{"formula": "sapphire (Al2O3)", "case": "N–Ge complex (N_O–Ge_Al)", "xc": "r²SCAN", "remark": "Ge_Al–N_O(+4) may not be converged", "metastable E(4+/3+) - E_VBM [eV]": -0.53}